compound  space group  system  theory  remark  result  observed
ZnSbAs  P3m1  in the HgSbAs lattice  r2SCAN  -  computed band gap 0.00 eV  -
TaNi₆Cd  P4/mmm  -  r2SCAN  doubtful: two programs disagree under PBEsol  refractive index at 589 nm 2.860  -
CdAg₃  Cmcm  -  r2SCAN  -  volume 18.0 Å³/atom  -
TiF3Cl  Pm-3m  -  PET-OMat-S (machine-learned potential)  -  volume 12.8 Å³/atom  -
Zn₂SnAs₃  Cc  -  N12  -  computed band gap 0.00 eV  -
MgYNi₂  P6₃/mmc  -  MACE-MPA-0 (machine-learned potential)  -  lowest optical phonon at the zone centre (negative if imaginary) 82.87 cm⁻¹  -
Mg₂GdPt₉  R-3m  -  PET-OMat-S (machine-learned potential)  -  energy of formation -0.63 eV/atom  -
BaCdO₂  P4/nmm  -  PBEsol  -  median energy of the optical transitions 6.429 eV  -
Ti₂Rh  I4/mmm  external pressure of 2.5 GPa  r2SCAN  -  lattice constant a 3.036 Å; lattice constant c 9.755 Å; density 7.335 g/cm³; mean distance to the nearest neighbour 2.665 Å; shortest distance from Ti to its first shell of neighbours 2.665 Å; longest distance from Ti to its first shell of neighbours 3.299 Å  Ti2Rh (MoSi2 type, I4/mmm) at ambient pressure: a = 3.06, c = 9.81 Å (alloy with 30 at.% Rh); Ti2Rh (phase not stated) at ambient pressure: density = 6.76 g/cm³
Sn₃Ge₄Si₃  Imm2  +0.75% (001) biaxial strain  HSE06  -  computed smallest direct gap 0.650 eV; energy relative to the unstrained cell 1.031 meV/atom; mean in-plane stress, positive in tension 0.902 GPa  -
CaSnS2  P4/mmm  -  r2SCAN  -  bulk modulus 60 GPa  -
Pb₂HgTe₃  Immm  -  MACE-MPA-0 (machine-learned potential)  -  energy of formation -0.27 eV/atom  -
AuNiSn  P-62m  +0.8% (11-20) biaxial strain  r2SCAN  -  lattice constant a 7.415 Å; lattice constant c 3.228 Å; density 12.26 g/cm³; mean distance to the nearest neighbour 2.653 Å; shortest distance from Sn to its first shell of neighbours 2.595 Å; longest distance from Sn to its first shell of neighbours 3.228 Å  -
Ti4InAs3  P63/mmc  +1% biaxial strain in the (11-20) plane  PBEsol  -  volume 18.0 Å³/atom  -
high-pressure clinoenstatite (magnesium metasilicate)  C2/c  +1% (100) biaxial strain  PET-MAD-S 1.6 (machine-learned potential)  -  energy relative to the unstrained cell 1.499 meV/atom; mean in-plane stress, positive in tension 2.314 GPa  -
LuAgO₂  P6₃/mmc  -  HSE06  -  lattice constant a 3.435 Å; lattice constant c 12.45 Å; density 8.215 g/cm³; mean distance to the nearest neighbour 2.110 Å; shortest distance from Lu to its first shell of neighbours 2.243 Å; longest distance from Lu to its first shell of neighbours 2.243 Å  -
Ti₄VSn₃  I4/mmm  -  optB88-vdW  doubtful: it includes the strain energy of another functional's geometry  energy of formation -0.18 eV/atom  -
VNi4Si5  P3m1  -  MACE-MPA-0 (machine-learned potential)  -  shear modulus (Hill average) 51.10 GPa; Young's modulus (Hill average) 138.2 GPa; elastic constant C11 223.8 GPa; elastic constant C12 154.1 GPa; elastic constant C13 101.3 GPa; elastic constant C33 241.6 GPa  -
Sr3Au2Fe2O5Se2  I4/mmm  -  r2SCAN+SOC  -  density of states within about 0.4 eV of the Fermi level 0.184 states/eV per atom; largest spin moment on one atom 3.790 μB; largest orbital moment on one atom, in size 0.032 μB  -
W3Au  Pm-3n  -  HSE06  -  energy of formation 0.43 eV/atom  -
RhSeBr  P3m1  in the RhTeBr lattice  BEEF-vdW  -  shear modulus (Hill average) 10.71 GPa; Young's modulus (Hill average) 25.22 GPa; elastic constant C11 71.22 GPa; elastic constant C12 12.25 GPa; elastic constant C13 1.52 GPa  -
MnFe₅GeGa  Amm2  -  rMS-RPBEl  -  net moment 1.53 μB/atom  -
C₂₀Br₁₄N₄  P-1  external pressure of 3 GPa  WC  doubtful  hole mass (harmonic mean over directions) 2.031 m_e  -
CdHgO₂  P4/nmm  -  SOGGA  -  computed band gap 0.00 eV  -